Computed values

Task: estimate the r2SCAN+rVV10 result for the etch step (*O)3Si(NH2) + HF(g) + HF(g) → (*O)3SiF + HF(g) + NH3(g) (HF replacing NH2, with a second HF as the proton's relay) on α-cristobalite SiO₂(101) with 4.9 NH₂ per nm² (1.63 nm² cell) (remark: the surface is metastable, as it has a lower form).
Answer: change in the cell's outward dipole (after the step, with any gaseous product gone, from the surface before the step) -0.38 e Å

Task: estimate the r2SCAN+rVV10 result for the etch step (*GeH)(*Si)2Si(OH) + HF(g) + HF(g) → (*GeH)(*Si)SiF(OH) + *SiH + HF(g) (HF breaking the Si-Si back bond, with a second HF as the proton's relay) on Si₀.₅Ge₀.₅(100) surface with OH on the Si atom and H on the Ge atom of every dimer, on alternating sides of the dimer row (at the Si that starts bonded to O at 1.66, Si at 2.35, Si at 2.36 and Ge at 2.47 Å, whose 2.35 Å bond breaks, 1.22 nm² cell) (remark: one random arrangement of the alloy).
Answer: change in the cell's outward dipole (after the step, with any gaseous product gone, from the surface before the step) -0.15 e Å